PET-MAD-S 1.6 (machine-learned potential) run on TaNb₅W₄Mo₄ in Amm2, #38 finished: aggregate shear-wave velocity VS = 2.433 km/s, ΘD (elastic) = 316.3 K
DFT-r2SCAN run on Ru₄Pd₄Sb₃As in P4̄3m, #215 finished: aggregate shear-wave velocity VS = 2.292 km/s, ΘD (elastic) = 294.0 K
PET-OMAD-S (machine-learned potential) run on Mg₅Zr₃Ta in Imm2, #44 finished: aggregate shear-wave velocity VS = 2.322 km/s, ΘD (elastic) = 277.2 K
PET-MAD-S 1.6 (machine-learned potential) run on LiMg₃Rh₄Zn₄ in Cm, #8 finished: aggregate shear-wave velocity VS = 2.630 km/s, ΘD (elastic) = 361.2 K
DFT-PBEsol run on YLuGe₂O₇ in C2, #5 finished: aggregate shear-wave velocity VS = 2.886 km/s, ΘD (elastic) = 402.7 K
DFT-PBEsol run on Y₂Se₂Te in Immm, #71 finished: aggregate shear-wave velocity VS = 2.125 km/s, ΘD (elastic) = 224.4 K
DFT-PBEsol run on Al₂Nb₂C₃ in C2/m, #12 finished: aggregate shear-wave velocity VS = 3.984 km/s, ΘD (elastic) = 586.1 K
MACE-MPA-0 (machine-learned potential) run on TaV₈Mo in C2/m, #12 finished: aggregate shear-wave velocity VS = 2.200 km/s, ΘD (elastic) = 306.6 K